With PBEsol+DMFT, we obtain for V2Ni3PtSi6 (Fmm2) a maximum dynamically screened moment of a d shell in the paramagnetic state of 0.701 Bohr magnetons, a largest unscreened (instantaneous) d-shell local moment of 2.020 Bohr magnetons and a quasiparticle mass enhancement of 1.497.
With optB88-vdW, we obtain for Pd_Al (6-fold site) in δ-Al3Ni2 (1 of 18 replaced) an average DOS within approximately ±0.4 eV of the Fermi level of 0.374 states/eV per atom.
With PBEsol, we obtain for the (010) surface of Tl3Cd2I7 (Pbam) (d_slab = 7.4 Å) an electron affinity (EA) of 3.67 eV.
With LDA, we obtain for the (11-20) surface of HfNbCN (P3m1) (d_slab = 4.7 Å) a work function Φ of 3.60 eV.